Computed values

formula; symmetry; case; theory; remark; result
BaYPd₄Ge₂Si₂; P4/mmm; -; r2SCAN; -; "density 7.28 g/cm³; decomposition energy ΔE_d (compound minus competing phases) 40 meV per atom; cohesive energy of the solid 4.77 eV per atom; N(E_F) 0.46 per eV per atom"
NaLiAc2O2Te2; P4/nmm; -; HSE06; -; "calculated minimum direct energy gap 3.03 eV; calculated E_gap with SO coupling 2.67 eV"
Ag₂GeTe₃ (021); Cc; -; r2SCAN+rVV10; may be polar; surface energy γ 0.44 J m⁻²
Sm₃Fe₄Ge₁₃; P4₂/mmc; -; r2SCAN; 4f moments left out; magnetic moment 0.00 Bohr magnetons per atom
CsIr2B2; I4/mmm; -; r2SCAN; -; calculated E_gap 0.00 eV
LiTi₃O₄; P-31m; -; r2SCAN; -; "density 4.30 g/cm³; decomposition energy ΔE_d (compound minus competing phases) 115 meV per atom; cohesive energy of the solid 6.10 eV per atom; N(E_F) 0.29 per eV per atom"
W₁₈C₁₉ (12-30); P-6; -; r2SCAN; -; surface energy γ 3.30 J m⁻²
ordered BiVW₀.₅Mo₀.₅O₇; P-1; -; r2SCAN+rVV10; -; "density 6.67 g/cm³; decomposition energy ΔE_d (compound minus competing phases) 67 meV per atom; cohesive energy of the solid 5.58 eV per atom"
TiCu6Ga6; Immm; (101) surface; r2SCAN; -; r2SCAN energy change on adsorption of NH₃ without dissociation -1.17 eV
Cd₃AsCl₃; Pnma; -; r2SCAN+rVV10; -; B_0 36 GPa
Bi₂MoO₆ (140); Aea2; -; r2SCAN; perhaps lowered by a distortion; surface energy γ 0.53 J m⁻²
CsNiGe₄As₆Te₁₈; P-3m1; -; r2SCAN+rVV10; -; "density 4.89 g/cm³; decomposition energy ΔE_d (compound minus competing phases) 91 meV per atom; cohesive energy of the solid 2.89 eV per atom; N(E_F) 0.25 per eV per atom"
Dy₁₅AsO₂₄; R3; -; r2SCAN; -; "self-trapping energy of the hole polaron 0.96 eV; depth of the hole polaron level 2.04 eV"
K₂MnAlO₄; I-4; neutral oxygen vacancy, O-rich; r2SCAN+U; -; formation energy E_f 4.92 eV
Co₈TaSe₁₈; R-3m; -; r2SCAN+rVV10; -; "G-modulus 24 GPa; modulus of elasticity in tension 64 GPa"
Li3B13N13; Pm; -; r2SCAN+rVV10; -; enthalpy of formation -1.26 eV per atom
K₁₉BaO(CN₂)₈F₃; Cm; -; r2SCAN+rVV10; -; "depth of the hole polaron level 1.60 eV; self-trapping energy of the hole polaron 0.77 eV"
CuPN₂; I-42d; -; HSE06; -; "B (HSE06) 214 GPa; shear modulus (HSE06) 112 GPa; Young's modulus E from the HSE06 hybrid functional 286 GPa"
Ge5SeS4; C2/m; -; HSEsol; -; calculated E_gap 0.00 eV
Sc5Pd4Pt5ZnSn4; I-4; (110) surface; r2SCAN; -; surface energy γ 1.31 J m⁻²
Mg4Po3Se; I-42m; (102) surface; r2SCAN; -; surface energy γ 0.34 J m⁻²
CsY6Ni3Si3Cl6; P-62m; -; r2SCAN+rVV10; the magnetic order is undecided; magnetic moment 0.07 Bohr magnetons per atom
Ag₁₄Te; P4/nmm; -; r2SCAN+rVV10; -; atomic volume 18.3 Å³/atom
OsW₇O₂₄; P1; -; HSE06; -; magnetic moment 0.00 Bohr magnetons per atom
Y₄Cd₃F₁₈; I-43m; -; r2SCAN; -; "area-averaged γ of the equilibrium crystal shape (ECS) 0.74 J m⁻²; degree of flatness of the equilibrium particle shape 1; elongation of the Wulff shape 1; sphericity of the equilibrium crystal shape 0.97; E_f of a 5 nm nanoparticle -3.638 eV per atom"
Rb₂InIrTe₂S₂; R-3m; -; r2SCAN+rVV10; -; "density 6.07 g/cm³; decomposition energy ΔE_d (compound minus competing phases) 73 meV per atom; cohesive energy of the solid 3.71 eV per atom"
Y₁₆Pt₇Ge₈; Pm; -; PBEsol; -; "G-modulus 42 GPa; modulus of elasticity in tension 108 GPa"
Mn3FeZnAl3; P4mm; (110) surface; r2SCAN; -; surface energy γ 1.69 J m⁻²
Y₃AuO₆; Cmmm; -; a learned potential, on a structure that the potential relaxed and DFT didn't; -; "mean atomic volume of the structure optimised with a machine-learned potential and not with DFT 14.16 Å³/atom; E_f (MLIP energy and geometry, not DFT-relaxed) -3.063 eV per atom; ΔE_MLIP vs. competing phases (MLIP-relaxed, not DFT-relaxed) 22 meV per atom"
Ir2Pt2Cu; P-3m1; -; LDA; -; "density 20.23 g/cm³; decomposition energy ΔE_d (compound minus competing phases) 92 meV per atom; N(E_F) 0.86 per eV per atom"
Sn(CN2)2; Pbcn; (023) surface; r2SCAN+rVV10; -; surface energy γ 0.75 J m⁻²
La₄Si₂PO₈Cl; Pnma; -; HSE06; -; calculated E_gap 3.06 eV